Computed values

a short-circuited VN(111)/AlN(0001)/VN(111) capacitor with a wurtzite film and N-terminated electrodes (8 cation planes thick, rock-salt VN strained to fit the film, abrupt single-domain model, at the interface that the polarization points away from) was studied in r2SCAN+rVV10 (remark: not checked against measurements; the electrode is strained by up to 5.6%; an electrode reconstructed), where its areal density of contacts from the film's N to the electrode's N equals 1.7 per nm², its shortest length of contacts from the film's N to the electrode's N equals 1.45 Å, its mean length of contacts from the film's N to the electrode's N equals 1.45 Å, its areal density of contacts from the film's N to the electrode's V equals 8.6 per nm², its shortest length of contacts from the film's N to the electrode's V equals 1.89 Å and its mean length of contacts from the film's N to the electrode's V equals 2.11 Å.